Simulation summary

Formula, Space group, System, Functional, Remark, Result, expt.
Pb2GeO6, P42/mnm, -, HSE06 hybrid DFT, -, computed smallest valence-to-conduction band separation at the same k-point 0.66 eV; bandgap calculated with spin–orbit coupling (SOC) 0.70 eV, -
Mg3AlHfTi3N8, R-3m, -, DFT (PBEsol), -, bulk modulus K 227 GPa, -
MgI2, P42/mnm, -, G0W0@r²SCAN (with r²SCAN's spin-orbit coupling added), -, computed G0W0+SOC direct band gap 4.10 eV; lowest direct bandgap relative to the fundamental bandgap (one-shot GW with spin-orbit interaction) 0.00 eV, -
Sc3Se4, Pm-3m, -, r²SCAN+rVV10, -, "current spin polarisation (positive for majority spin) 0.00 %; rms electron velocity at the Fermi level 6.64 10⁵ m/s; smallest principal plasma frequency 3.52 eV; ρλ product 26.4 10⁻¹⁶ Ω m²; ρλ along the best axis 26.4 10⁻¹⁶ Ω m²; resistivity × electron MFP, worst axis 26.4 10⁻¹⁶ Ω m²", -
TiGeVO6, Pna21, -, "r²SCAN+U with the gap of HSE06, with independent particles", -, 193 nm k value of the film 1.26; thin-film refractive index (n) at λ = 193 nm 2.28, -
MgTiTeO6, P312, temperature: 300, "Boltzmann equation in PET-MAD, on a structure that the potential relaxed and DFT didn't", -, "fractional contribution of the wave-like channel to κph at T = 300 K from the BTE using a machine-learning potential (MLP) 4.03 %; 4ph share of the total scattering rate of heat-carrying phonons at 300 K (phonon BTE with an ML potential) 4.7 %; MFP below which phonons contribute 50% of κ_lat at 300 K (ML potential, BTE) 29.2 nm; a-axis lattice thermal conductivity at 300 K (BTE, machine-learned potential) 8.07 W/(m·K); κL along b at 300 K (BTE, MLIP) 8.07 W/(m·K); κL,c(300 K) from MLIP + phonon BTE 4.80 W/(m·K)", -
Rb2Zn2Sb2I(107) slab, I4/mmm, -, r2SCAN meta-GGA, -, WF 4.05 eV, -
Cs3In5F12(210) slab, Im-3m, -, r²SCAN+rVV10, perhaps lowered by a distortion, E_surf 0.05 J/m^2, -
PdH (palladium monohydride), R3m, spin-orbit: if heavy, linear response in r²SCAN, -, electron-phonon coupling constant 0.56, -
Gd2Si2O7 (gadolinium disilicate), P21/c, -, "r²SCAN, with HSE06's ε∞", -, maximum zone-center phonon frequency with LO-TO splitting 1061 cm-1, -
TlW2SbO8, P-1, -, r2SCAN meta-GGA, -, heat of formation -1.95 eV atom⁻¹, -
Li6LaSb3, R-3m, "temperature: 900, bands: hse06, carriers: electrons, doping: 19", strained cells' stresses (r²SCAN), -, longitudinal (P-wave) modulus fed into AMSET 81 GPa, -
TlLaS2, R-3m, carriers: holes, "full matrix elements in PBEsol, on HSE06's bands", -, mobility of holes computed using the full matrix elements 70 cm²/Vs, -
Na2InAlSn4, P21, -, r²SCAN+rVV10, -, heat of formation -0.18 eV atom⁻¹, -
Ga3Mo4Se11, P321, -, HSE06 hybrid DFT, -, heat of formation -0.74 eV atom⁻¹, -
K6NaCaSc(CN2)6, P2/m, -, r2SCAN meta-GGA, -, mass density 2.33 g cm⁻³; decomposition energy (negative if stable) -5 meV/atom; cohesive energy (E_coh) 5.03 eV atom⁻¹, -
ScTi4Ni4CuGe5, I-4, temperature: 300, "Boltzmann equation in PET-MAD, on a structure that the potential relaxed and DFT didn't", -, "fractional contribution of the wave-like channel to κph at T = 300 K from the BTE using a machine-learning potential (MLP) 1.98 %; 4ph share of the total scattering rate of heat-carrying phonons at 300 K (phonon BTE with an ML potential) 2.9 %; MFP below which phonons contribute 50% of κ_lat at 300 K (ML potential, BTE) 52.1 nm; a-axis lattice thermal conductivity at 300 K (BTE, machine-learned potential) 13.94 W/(m·K); κL along b at 300 K (BTE, MLIP) 13.94 W/(m·K); κL,c(300 K) from MLIP + phonon BTE 14.92 W/(m·K)", -
SbAsTe3(01-18) slab, R3m, -, r²SCAN+rVV10, -, E_surf 0.32 J/m^2, -
InC3Te, R-3m, -, HSE06 hybrid DFT, -, computed smallest valence-to-conduction band separation at the same k-point 0.08 eV, -
Ga3P2Se, P-3m1, -, r²SCAN+rVV10, -, net magnetization 0.00 μB/atom, -
Rb2Pt, Pn-3m, -, r²SCAN+rVV10, -, mass density 3.50 g cm⁻³; decomposition energy (negative if stable) 506 meV/atom; cohesive energy (E_coh) 2.20 eV atom⁻¹, -
La3CuAs2Te2(101) slab, Fdd2, -, r2SCAN meta-GGA, -, E_surf 0.76 J/m^2, -
HoRuB2, Pnma, -, r2SCAN meta-GGA, -, mean atomic volume 12.3 Å3/atom, -
Pt5SbSe3, P21, -, r2SCAN meta-GGA, -, mean atomic volume 19.4 Å3/atom, -
NaIn2S3, P-3m1, -, "r²SCAN, for the best-conducting or the mean polarisation", -, "interband onset energy (interband ε₂ = 1, best-conducting or average polarisation) 1.19 eV; lowest plasmon energy (best-conducting or mean polarization) 1.69 eV", -
2H-SiC, P63mc, (10-10) surface, r2SCAN meta-GGA, -, IP 5.75 eV, "SiC (cubic, F-43m): ionisation energy 7 eV (photoemission threshold)"
TiAl3 (titanium trialuminide), I4/mmm, -, isotropic Eliashberg theory in r²SCAN, -, Tc from the isotropic Eliashberg equations using r2SCAN with any SOC correction applied 0.0 K, -
AlAsO4, Cmcm, -, r2SCAN meta-GGA, -, bulk modulus K 119 GPa, "AlAsO4 (trigonal, P3121): bulk modulus 36 GPa"
Cs3AlCH2Te2, Pbca, -, "a learned potential, on a structure that the potential relaxed and DFT didn't", -, "MLIP-relaxed volume (no DFT relaxation) 30.28 Å3/atom; energy of formation ΔEf from a machine-learned interatomic potential at the geometry optimized with that potential rather than DFT -0.758 eV atom⁻¹; machine-learned force field energy above the hull of competing phases (MLFF-optimised geometry, not optimised by DFT) 52 meV/atom", -
Sr6CoAl2Ta3O18(100) slab, Immm, spin-unpolarized, r²SCAN+rVV10, -, E_surf 1.89 J/m^2, -
PtGa2Te4, P-3m1, -, HSE06+D3, -, computed bandgap 0.00 eV, -
LiGaTi2O6, R3, -, r²SCANh, -, static relative permittivity 28.3, -